Calculated properties

According to HSE06 (partly with r2SCAN force constants) + T-matrix and Boltzmann transport, interstitial Zn in diamond cubic Si (Fd-3m) (neutral, 1e20 defects/cm³) (remark: the same calculation in r2SCAN missed its lab check; from a small supercell, whose images affect the defect strongly) has an average rate of phonon scattering by defects at 1 THz from bond-stiffness changes alone of 0.030 ns⁻¹, an average rate of phonon scattering by defects at 1.5 THz from bond-stiffness changes alone of 0.16 ns⁻¹, an average rate of phonon scattering by defects at 2 THz from bond-stiffness changes alone of 0.54 ns⁻¹, an average rate of phonon scattering by defects at 3 THz from bond-stiffness changes alone of 6.0 ns⁻¹, an average rate of phonon scattering by defects at 4 THz from bond-stiffness changes alone of 42 ns⁻¹ and an average rate of phonon scattering by defects at 6 THz from bond-stiffness changes alone of 27 ns⁻¹.

According to r2SCAN + T-matrix and Boltzmann transport, a Be-on-Al substitution (Be_Al) in cubic AlP (N_defect = 1e20 cm^-3, charge state -1, free-carrier scattering omitted) (remark: this method missed its lab check on dopants that give free carriers; the defect's scattering is probably a little low) has an average rate of phonon scattering by defects at 1 THz from bond-stiffness changes alone of 0.0029 ns⁻¹, an average rate of phonon scattering by defects at 1.5 THz from bond-stiffness changes alone of 0.022 ns⁻¹, an average rate of phonon scattering by defects at 2 THz from bond-stiffness changes alone of 0.096 ns⁻¹, an average rate of phonon scattering by defects at 3 THz from bond-stiffness changes alone of 0.67 ns⁻¹, an average rate of phonon scattering by defects at 4 THz from bond-stiffness changes alone of 3.8 ns⁻¹ and an average rate of phonon scattering by defects at 6 THz from bond-stiffness changes alone of 4.1 ns⁻¹.

According to r2SCAN + T-matrix and Boltzmann transport, a Ga-on-In substitution (Ga_In) in InN (electrically neutral, 1x10^20 defects/cc) (remark: this method missed its lab check) has an average rate of phonon scattering by defects at 0.5 THz from bond-stiffness changes alone of 0.0040 ns⁻¹, an average rate of phonon scattering by defects at 1 THz from bond-stiffness changes alone of 0.067 ns⁻¹, an average rate of phonon scattering by defects at 1.5 THz from bond-stiffness changes alone of 0.38 ns⁻¹, an average rate of phonon scattering by defects at 2 THz from bond-stiffness changes alone of 1.4 ns⁻¹, an average rate of phonon scattering by defects at 3 THz from bond-stiffness changes alone of 18 ns⁻¹ and an average rate of phonon scattering by defects at 4 THz from bond-stiffness changes alone of 17 ns⁻¹.

At the HSE06 (partly with r2SCAN force constants) + T-matrix and Boltzmann transport level, a Cu-on-In substitution (Cu_In) in c-In2O3 (indium site of point symmetry S6, charge-neutral, total spin moment 2 μ_B per defect, defect density 1e20 cm⁻³) (remark: the same calculation in r2SCAN missed its lab check; leaves out scattering by the defect's spin or reorientation) shows an average rate of phonon scattering by defects at 0.5 THz from bond-stiffness changes alone of 0.0062 ns⁻¹, an average rate of phonon scattering by defects at 1 THz from bond-stiffness changes alone of 0.084 ns⁻¹, an average rate of phonon scattering by defects at 1.5 THz from bond-stiffness changes alone of 0.40 ns⁻¹, an average rate of phonon scattering by defects at 2 THz from bond-stiffness changes alone of 1.3 ns⁻¹, an average rate of phonon scattering by defects at 3 THz from bond-stiffness changes alone of 15 ns⁻¹ and an average rate of phonon scattering by defects at 4 THz from bond-stiffness changes alone of 25 ns⁻¹.

At the PBEsol (partly with r2SCAN force constants) + T-matrix and Boltzmann transport level, Hf on B's site in BN (F-43m) (charge +1, no free-carrier scattering, 1e20 defects/cm³) (remark: the same calculation in r2SCAN missed its lab check on dopants that give free carriers; the defect's scattering is probably a little low; from a small supercell, whose images affect the defect strongly) shows an average rate of phonon scattering by defects at 3 THz from bond-stiffness changes alone of 1.5 ns⁻¹, an average rate of phonon scattering by defects at 4 THz from bond-stiffness changes alone of 5.8 ns⁻¹, an average rate of phonon scattering by defects at 6 THz from bond-stiffness changes alone of 57 ns⁻¹, an average rate of phonon scattering by defects at 8 THz from bond-stiffness changes alone of 400 ns⁻¹, an average rate of phonon scattering by defects at 12 THz from bond-stiffness changes alone of 200 ns⁻¹ and an average rate of phonon scattering by defects at 16 THz from bond-stiffness changes alone of 130 ns⁻¹.

According to r2SCAN + T-matrix and Boltzmann transport, a Be-on-Zn substitution (Be_Zn) in ZnO (electrically neutral, 1x10^20 defects/cc) (remark: this method missed its lab check; the longest shear waves are probably too slow) has an average rate of phonon scattering by defects at 0.5 THz from bond-stiffness changes alone of 0.039 ns⁻¹ and an average rate of phonon scattering by defects at 1 THz from bond-stiffness changes alone of 0.41 ns⁻¹.

At the HSE06 (partly with r2SCAN force constants) + T-matrix and Boltzmann transport level, Mg on C's site in C (Fd-3m) (charge -2, no free-carrier scattering, 1e20 defects/cm³) (remark: the same calculation in r2SCAN missed its lab check on dopants that give free carriers; from a small supercell, whose images affect the defect strongly) shows an average rate of phonon scattering by defects at 4 THz from bond-stiffness changes alone of 0.44 ns⁻¹, an average rate of phonon scattering by defects at 6 THz from bond-stiffness changes alone of 2.6 ns⁻¹, an average rate of phonon scattering by defects at 8 THz from bond-stiffness changes alone of 11 ns⁻¹, an average rate of phonon scattering by defects at 12 THz from bond-stiffness changes alone of 340 ns⁻¹, an average rate of phonon scattering by defects at 16 THz from bond-stiffness changes alone of 180 ns⁻¹ and an average rate of phonon scattering by defects at 24 THz from bond-stiffness changes alone of 120 ns⁻¹.

According to PBEsol (partly with r2SCAN force constants) + T-matrix and Boltzmann transport, Ta on Si's site in 3C-SiC (F-43m) (charge +1, no free-carrier scattering, 1e20 defects/cm³) (remark: the same calculation in r2SCAN missed its lab check on dopants that give free carriers; the defect's scattering is probably a little low; from a small supercell, whose images affect the defect strongly) has an average rate of phonon scattering by defects at 2 THz from bond-stiffness changes alone of 0.20 ns⁻¹, an average rate of phonon scattering by defects at 3 THz from bond-stiffness changes alone of 1.1 ns⁻¹, an average rate of phonon scattering by defects at 4 THz from bond-stiffness changes alone of 3.7 ns⁻¹, an average rate of phonon scattering by defects at 6 THz from bond-stiffness changes alone of 26 ns⁻¹, an average rate of phonon scattering by defects at 8 THz from bond-stiffness changes alone of 75 ns⁻¹ and an average rate of phonon scattering by defects at 12 THz from bond-stiffness changes alone of 28 ns⁻¹.

According to HSE06 (partly with r2SCAN force constants) + T-matrix and Boltzmann transport, a Cu-on-Ga substitution (Cu_Ga) in monoclinic Ga2O3 (octahedral Ga site, neutral charge state with 2 unpaired electrons, defect concentration 1×10²⁰ cm⁻³) (remark: the same calculation in r2SCAN missed its lab check; leaves out scattering by the defect's spin or reorientation) has an average rate of phonon scattering by defects at 1.5 THz from bond-stiffness changes alone of 0.25 ns⁻¹, an average rate of phonon scattering by defects at 2 THz from bond-stiffness changes alone of 0.75 ns⁻¹, an average rate of phonon scattering by defects at 3 THz from bond-stiffness changes alone of 3.0 ns⁻¹, an average rate of phonon scattering by defects at 4 THz from bond-stiffness changes alone of 19 ns⁻¹ and an average rate of phonon scattering by defects at 6 THz from bond-stiffness changes alone of 19 ns⁻¹.

According to PBEsol (partly with r2SCAN force constants) + T-matrix and Boltzmann transport, P on Ge's site in zinc-blende GeSi (F-43m) (ordered model, charge +1, no free-carrier scattering, 1e20 defects/cm³) (remark: the same calculation in r2SCAN missed its lab check on dopants that give free carriers; the real, disordered material conducts heat much less well) has an average rate of phonon scattering by defects at 0.5 THz from bond-stiffness changes alone of 0.00045 ns⁻¹, an average rate of phonon scattering by defects at 1 THz from bond-stiffness changes alone of 0.0071 ns⁻¹, an average rate of phonon scattering by defects at 1.5 THz from bond-stiffness changes alone of 0.046 ns⁻¹, an average rate of phonon scattering by defects at 2 THz from bond-stiffness changes alone of 0.43 ns⁻¹, an average rate of phonon scattering by defects at 3 THz from bond-stiffness changes alone of 17 ns⁻¹ and an average rate of phonon scattering by defects at 4 THz from bond-stiffness changes alone of 17 ns⁻¹.

At the PBEsol (partly with r2SCAN force constants) + T-matrix and Boltzmann transport level, a Sb-on-As substitution (Sb_As) in cubic BAs (F-43m) (electrically neutral, 1x10^20 defects/cc) (remark: the same calculation in r2SCAN missed its lab check) shows an average rate of phonon scattering by defects at 1.5 THz from bond-stiffness changes alone of 0.0069 ns⁻¹, an average rate of phonon scattering by defects at 2 THz from bond-stiffness changes alone of 0.025 ns⁻¹, an average rate of phonon scattering by defects at 3 THz from bond-stiffness changes alone of 0.24 ns⁻¹, an average rate of phonon scattering by defects at 4 THz from bond-stiffness changes alone of 2.9 ns⁻¹, an average rate of phonon scattering by defects at 6 THz from bond-stiffness changes alone of 5.4 ns⁻¹ and an average rate of phonon scattering by defects at 8 THz from bond-stiffness changes alone of 4.9 ns⁻¹.

At the HSE06 (partly with r2SCAN force constants) + T-matrix and Boltzmann transport level, an O-on-P substitution (O_P) in zinc-blende BP (charge 0, 1 unpaired e⁻, defect conc. 1E20/cm³) (remark: the same calculation in r2SCAN missed its lab check; leaves out scattering by the defect's spin or reorientation; from a small supercell, whose images affect the defect strongly) shows an average rate of phonon scattering by defects at 1.5 THz from bond-stiffness changes alone of 0.066 ns⁻¹, an average rate of phonon scattering by defects at 2 THz from bond-stiffness changes alone of 0.21 ns⁻¹, an average rate of phonon scattering by defects at 3 THz from bond-stiffness changes alone of 1.2 ns⁻¹, an average rate of phonon scattering by defects at 4 THz from bond-stiffness changes alone of 4.8 ns⁻¹, an average rate of phonon scattering by defects at 6 THz from bond-stiffness changes alone of 53 ns⁻¹ and an average rate of phonon scattering by defects at 8 THz from bond-stiffness changes alone of 80 ns⁻¹.